[r²SCAN] CrTi4N5 [I4/mmm], substrate: MgO(001): misfit strain for the best simple lattice match to MgO(001) = 0.40 %, misfit strain for the best symmetry-preserving match to MgO(001) = 0.40 %, ε_misfit for the best simple lattice match to MgO(001) without symmetry breaking = 0.40 %, area of the smallest interface cell matching the MgO(001) substrate to within 2% = 9 Å²